DFT results

When the V_{Se}^{×} defect (site 2 of 2) in HfSn3S6Se2 (Pm, #6) (24-atom host supercell) is calculated with LDA, the computed E_LUMO − E_HOMO is 0.000 eV.